| Crystal | Space group | System | Functional | Remark | Result |
|---|---|---|---|---|---|
| V2FeBaAgNaO8 | P3m1 | - | rMS-RPBEl | doubtful: it includes the strain energy of another functional's geometry | enthalpy of formation -1.90 eV per atom |
| BaPbAu2As2 | P-3m1 | - | AM05 | - | enthalpy of formation -0.51 eV per atom |
| Zn8Ag2AuCu3 | Pm | - | r2SCAN | doubtful: the cell's symmetry or starting geometry may have kept it from a lower structure | maximum first-shell bond length around zinc 3.098 Å |
| La6C2SnSb | Fm-3m | - | HSE06 | - | computed VBM–CBM gap 0.00 eV |
| IrPd2CoGe8 | C2 | pressure: 9 GPa | r2SCAN | - | V/N 15.3 Å³ per atom |
| Cr3PtAu4 | P2/m | - | r2SCAN | - | magnetic moment 0.00 μB/atom |
| HgRuBa2N | P4/mmm | - | r2SCAN+SOC | - | enthalpy of formation -0.52 eV per atom |
| spinel ZnGa2O4 | Fd-3m | +1.5% biaxial strain in the (001) plane, other dimensions held | HSE06 | doubtful | hole effective mass mh* harmonically averaged over directions 1.506 m_e |